{"formula": "dangling bond of Si3≡Si• type near the Si(001)/HfO2 interface", "case": "0.6 Å into the Si from interface 1, the upper (001) face of Si against HfO2, total charge 0, reaction: Si• + H2O → Si-OH + H", "xc": "RPBE", "remark": "one path at one site in one model; the released atom ends up bonded, not free; an end point may not be fully relaxed; more than one step, with one saddle converged; not checked against measurements", "transition-state energy, E_TS, with the bare neutral dangling bond and H2O in the gas phase as the energy zero [eV]": 1.97}
{"formula": "C dangling bond (three Si back bonds) near the interface of SiO2 with the polar faces of 4H-SiC", "case": "0.8 Å into the 4H-SiC from interface 2, the C face, (000-1), of 4H-SiC against SiO2, total charge 0, reaction: C• + H2O → C-OH + H", "xc": "LC-ωPBE", "remark": "one path at one site in one model; the released atom ends up bonded, not free; an end point may not be fully relaxed; not checked against measurements", "transition-state energy, E_TS, with the bare neutral dangling bond and H2O in the gas phase as the energy zero [eV]": 3.24, "FS energy referenced to the separated reactants, neutral dangling bond and gas-phase H2O [eV]": 2.11}
{"formula": "an As dangling bond (backed by one As, one Ga and one In) near the interface of Al2O3 on As-terminated In0.5Ga0.5As(001)", "case": "1.4 Å into the In0.5Ga0.5As from interface 2, the lower As-terminated (001) face of In0.5Ga0.5As against Al2O3, total charge 0, reaction: among the atoms of As• + H2O, a step that breaks O-H and forms As-H", "xc": "r2SCAN", "remark": "one path at one site in one model; a more direct path may be much lower; not checked against measurements", "transition-state energy, E_TS, with the bare neutral dangling bond and H2O in the gas phase as the energy zero [eV]": -0.74}
{"formula": "near-interface Si dangling bond backed by three O, SiO2 on Si0.5Ge0.5(001) strained to Si", "case": "3.6 Å into the amorphous SiO2 from interface 2, total charge 0, reaction: Si• + H2O → Si-OH + H", "xc": "r2SCAN+rVV10", "remark": "one path at one site in one model; an end point may not be fully relaxed; not checked against measurements", "transition-state energy, E_TS, with the bare neutral dangling bond and H2O in the gas phase as the energy zero [eV]": -0.08, "FS energy referenced to the separated reactants, neutral dangling bond and gas-phase H2O [eV]": -0.84}
{"formula": "threefold-coordinated Si atom bonded to two N and one O, close to the Si2N2O/Si(001) interface", "case": "3.4 Å into the amorphous Si2N2O from interface 2, total charge 0, reaction: Si• + H2O → Si-OH + H", "xc": "LC-ωPBE", "remark": "one path at one site in one model; the bonds that change differ from those named; the released atom ends up bonded, not free; not checked against measurements", "transition-state energy, E_TS, with the bare neutral dangling bond and H2O in the gas phase as the energy zero [eV]": 1.75}
{"formula": "threefold-coordinated Ga atom with one dangling bond and three N neighbours, near the interface between Al2O3 and Al0.25Ga0.75N(0001)", "case": "0.9 Å into the Al0.25Ga0.75N from interface 1, the Ga face, (0001), of Al0.25Ga0.75N against Al2O3, total charge 0, reaction: Ga• + H2O → Ga-OH + H", "xc": "LC-ωPBE", "remark": "one path at one site in one model; the released atom ends up bonded, not free; not checked against measurements", "transition-state energy, E_TS, with the bare neutral dangling bond and H2O in the gas phase as the energy zero [eV]": 1.55, "FS energy referenced to the separated reactants, neutral dangling bond and gas-phase H2O [eV]": 0.99}
{"formula": "near-interface Si dangling bond with two O and one Si back-bonds at SiO2 on Si(110)", "case": "1.4 Å into the amorphous SiO2 from interface 1, total charge 0, reaction: Si• + H2O → Si-OH + H", "xc": "r2SCAN", "remark": "one path at one site in one model; the released atom ends up bonded, not free; an end point may not be fully relaxed; more than one step, with one saddle converged; not checked against measurements", "transition-state energy, E_TS, with the bare neutral dangling bond and H2O in the gas phase as the energy zero [eV]": 0.14}
{"formula": "Ge DB with Ge_2O backbonding near the GeO2/Ge(001) interface", "case": "0.9 Å into the Ge from interface 1, total charge 0, reaction: Ge• + H2O → Ge-OH + H", "xc": "HISS", "remark": "one path at one site in one model; the released atom ends up bonded, not free; an end point may not be fully relaxed; more than one step, with one saddle converged; not checked against measurements", "transition-state energy, E_TS, with the bare neutral dangling bond and H2O in the gas phase as the energy zero [eV]": 2.00}